Simulation summary

When the reaction La-O + HF → La-F + H-O of one molecule with one La-O bond in amorphous phase of La2Hf2O7 (at one representative 2.4 Å La–O bond, attacked La coordinated by 7 O, leaving O by 1 Hf and 2 La at 100° and 106° to that bond) is calculated with r2SCAN+rVV10 (remark: this method missed its lab check on reaction energies; a learned potential made the glass; other bonds change too; the search is unsure in glasses with a metal; the molecule falls apart with no barrier; the attacked bond doesn't fully break), the net reaction energy E_rxn (reference: molecule in vacuum and empty glass matrix, negative values favorable) is -1.32 eV.
When a vacancy–H defect pair (V(Ga)–H(i)) in GaAs (gallium(III) arsenide) (trigonal C_3v center, charge q = -2) is calculated with RPBE at r2SCAN's lattice, the length of the H–As bond at the defect center in a supercell of 64 lattice sites with single-k-point sampling is 1.528 angstrom.
We ran transition-state theory on HSE06-D3(BJ)//r2SCAN+rVV10 on the reaction Si-H* + InCp → Si-In* + CpH (ligand exchange on a hydrogen-ended surface) on Si(100)-(2×1), with one H on each dimer atom (1.18 nm² cell) (remark: not checked against measurements) and found that its common logarithm of the rate coefficient in s⁻¹ for reaction from the adsorbed state at T = 300 °C is 4.0 and its common logarithm of the rate coefficient in s⁻¹ for reaction from the adsorbed state at T = 400 °C is 5.3.
We ran RPBE on the Ta-decorated Σ17 [001](530) symmetric tilt GB of bcc-Mo (boundary loaded with 1.15 solute atoms per nm²) (remark: the same calculation in r2SCAN missed its lab check) and found that its energy change on moving the solute from its most stable bulk Mo site to the most stable segregation site (negative if bound) is -0.08 eV.
We ran ωB97X-D3(BJ) on the product complex of the gas-phase protolysis YCp3 + HI → YCp2I + CpH (singlet state) and found that its Y–C distance (bond broken in the reaction) is 2.85 angstrom, its Mayer bond order for the yttrium–carbon bond that undergoes cleavage in the reaction is 0.32, its H–I distance (bond broken in the reaction) is 3.19 angstrom, its Mayer bond order for the hydrogen–iodine bond that undergoes cleavage in the reaction is 0.00, its r_Y–I (bond formed during the reaction) is 2.87 angstrom and its Mayer bond order of the Y–I bond formed in the reaction is 0.92.
We ran binary-encounter-Bethe (BEB) theory on G0W0 levels//ωB97X-D3(BJ) on gaseous RuI(CO) (name: carbonyliodoruthenium) (remark: not checked against measurements; a ground state's spin is unsure) and found that its total electron-impact ionization cross section at 10 eV is 0.625 Å², its total electron-impact ionization cross section at 12 eV is 2.09 Å², its total electron-impact ionization cross section at 15 eV is 4.38 Å², its total electron-impact ionization cross section at 20 eV is 7.48 Å², its total electron-impact ionization cross section at 30 eV is 11.5 Å² and its total electron-impact ionization cross section at 50 eV is 14.2 Å².
We ran a mean-field microkinetic model on r2SCAN+rVV10//rev-vdW-DF2 (worse than guessing on published processes) on thermal ALD of TiSi2 on Si/Ti-terminated C54-TiSi2(131) (axes a < b < c) from Ti(CH3CH(CH3)O)4, then SiH4, then H2 (doses: 10 Pa for 2 s then 100 Pa for 10 s then 100 Pa for 10 s, with 5 s purges) (remark: this model missed its lab check; growth from the precursor alone may be false; the model has no sink for the precursor's carbon, so any that stays limits growth; saturation is unsure, as dense layers rebuild the surface; no growth of TiSi2, with solid SiO2 favoured; that may be false, as this functional puts deposition too far uphill; not yet steady) and found that its net Si gain per ALD cycle at a substrate temperature of 300 °C is 0.11 atoms/nm² and its net Ti gain per ALD cycle at a substrate temperature of 300 °C is 0.055 atoms/nm².
When a surface Ta atom (bonded to 10 Ta, and to 2 C of the adsorbate; level with the adsorbate-free surface's top heavy atom) beside reacted C2H4 (split into C2H2 (on Ta) and 2 × H (on Ta)) on bare (110)-oriented tantalum surface (surface coverage 0.81 nm⁻²) is calculated with r2SCAN on r2SCAN+rVV10 geometries (remark: other products may be lower), the ground-state partial charge on Ta from Bader analysis is 0.44 e and the QTAIM charge of Ta in the presence of the core hole, including the hole's charge is -0.29 e.